Simulation summary

Compound & Symmetry & Case & Method & Remark & Result \\
\hline
IGZO & #10 & gallium–zinc complex (Ga$_{\mathrm{Zn}}$–Zn$_{\mathrm{Ga}}$), ordered-cation model, N↑ − N↓ equivalent to 1 μB at q = +1 and 0 μB at q = 0, q = +1 not in its lowest-energy configuration but a metastable one & HSE06 hybrid DFT & such barriers missed their lab check, and real ones can be far lower & classical electron trapping barrier from configuration-coordinate potential energy curves, defect charge +1 before capture 0.58 eV \\
monoclinic gallium oxide & - & potassium incorporated on the gallium sublattice, Ga site with 6 O ligands, mean bond length 2.00 Å, net spin moment 1 μB when the charge is +1 and 0 μB when it is 0 & DD-r2SCAN & the same atoms are lower as another defect; such barriers missed their lab check, and real ones can be far lower & classical electron trapping barrier from configuration-coordinate potential energy curves, defect charge +1 before capture 0.98 eV; electron capture barrier from Marcus theory (initial charge state +1) 1.07 eV \\
HfZrO4 & Pc & Zn on Hf's site, net spin 0 μB at charge 0 and 1 μB at charge -1 & HISS & a lower electronic state was found; one charge is never the lowest (negative U); one vibration describes it poorly; from an extrapolated curve; such barriers missed their lab check, and real ones can be far lower & classical electron trapping barrier from configuration-coordinate potential energy curves, defect charge 0 before capture 0.05 eV; electron capture barrier from Marcus theory (initial charge state 0) 0.00 eV \\
4H-silicon carbide & - & germanium–sulfur complex (Ge$_{\mathrm{Si}}$–S$_{\mathrm{C}}$), hexagonal-site C plus hexagonal-site Si, spin moment 0 μB at q = +2, 1 μB at q = +1 & r2SCAN meta-GGA & the pair isn't bound at some charges; such barriers missed their lab check, and real ones can be far lower & E$_b$,p (classical, CC diagram, q = +1 before capture) 0.81 eV \\